| crystal | space group | system | method | remark | E(pair) − E(isolated defects) [eV] |
|---|---|---|---|---|---|
| monoclinic intermetallic Ru7Au | C2/c | middle pair | GFN1-xTB (tight binding) | - | 0.064 |
| monoclinic hafnium niobium nitride HfNb8N9 | C2 | middle pair | PET-MAD-S 1.6 (machine-learned potential) | - | 0.025 |
| monoclinic In3Sc6Y6Si2N13 | Cm | close pair | GGA-PBEsol | - | -3.399 |
| Al13Ge2P12As3 | Cm | close pair | rSCAN | doubtful: it includes the strain energy of another functional's geometry | -0.012 |
| triclinic Pt6Ti2Si7Ge | P1 | close pair | PET-OMat-S (machine-learned potential) | - | -0.053 |
| triclinic In6CdAs4Sb3 | P1 | far pair | GGA-PBE | - | 0.079 |
| tetragonal Ga8GeAs7 | P-4m2 | far pair | optB88-vdW | doubtful: it includes the strain energy of another functional's geometry | 0.200 |
| monoclinic gallium tin germanide GaSn7Ge8 | Cm | close pair | MACE-MPA-0 (machine-learned potential) | - | 0.062 |
| rhombohedral Zn4Cd4Mg2TeS9 | R3m | far pair | vdW-DF-C09 | doubtful: it includes the strain energy of another functional's geometry | -0.463 |
| rhombohedral Al7Ga7Sb2As12 | R3 | far pair | GFN1-xTB (tight binding) | - | -0.051 |
| triclinic bismuth silicide BiSi15 | P1 | far pair | PET-OMAD-S (machine-learned potential) | - | 0.141 |
| Si7Sb | R-3m | far pair | WC | doubtful: it includes the strain energy of another functional's geometry | 0.100 |
| monoclinic Ga6In2Te2SbSe5 | Cm | far pair | PET-OMat-S+D3(BJ) (machine-learned potential) | - | 0.561 |
| trigonal Al12Ga6P3Si2As13 | P31m | close pair | DFT-LDA | - | -0.267 |
| triclinic AlGe10Si | P1 | middle pair | WC | doubtful: it includes the strain energy of another functional's geometry | 0.094 |
| triclinic Si5PC2 | P1 | middle pair | PET-OMAD-S (machine-learned potential) | - | -0.211 |
| monoclinic Al6Sc9C2N13 | Cm | close pair | PW91 | doubtful: it includes the strain energy of another functional's geometry | -0.755 |
| monoclinic Si6ON7 | Pm | close pair | GGA-PBEsol | - | -2.082 |
| trigonal Ga2B4GeP5 | P3m1 | far pair | r²SCAN+rVV10 | doubtful: it includes the strain energy of another functional's geometry | -0.481 |
| tetragonal Sr8H8Br7Cl | P4mm | far pair | GGA-PBE | - | -0.005 |
| tetragonal magnesium aluminum phosphide MgAl7P8 | P-4m2 | far pair | GGA-PBEsol | doubtful | 0.113 |
| monoclinic indium aluminum gallium nitride In3Al5GaN9 | Cm | close pair | rSCAN | doubtful: it includes the strain energy of another functional's geometry | 0.014 |
| BC8 | - | two-dimensional structure, far pair | SevenNet-0 (machine-learned potential) | - | -0.006 |
| Si6BiGe5 | P1 | middle pair | MACE-MPA-0 (machine-learned potential) | - | -0.286 |
| rhombohedral AlGa5SiAs5 | R3 | far pair | PBE+D3(BJ) | doubtful: it includes the strain energy of another functional's geometry | 0.033 |
| Bi2V2O7Cl | P1 | far pair | PET-OMat-S+D3(BJ) (machine-learned potential) | - | -0.530 |
| trigonal AlSi5Ge6 | P3m1 | close pair | GFN1-xTB (tight binding) | - | 0.441 |
| monoclinic In5SiGa2Te2Se6 | Cm | middle pair | SevenNet-l3i5+D3(BJ) (machine-learned potential) | doubtful: the cell, or its vacuum, may be too small for this result | 0.391 |
| monoclinic B9GeAl2Sb12 | Cm | close pair | PBE+D3(BJ) | doubtful: it includes the strain energy of another functional's geometry | -1.350 |
| Sc9Al9S2N16 | Cm | middle pair | LAK | doubtful: it includes the strain energy of another functional's geometry | -1.647 |
| monoclinic Sn9Se16Cl2 | C2/m | middle pair | r²SCAN+D3(BJ) | doubtful | 0.098 |
| Tl6SeI5 | Cm | close pair | rVV10 | doubtful | -0.837 |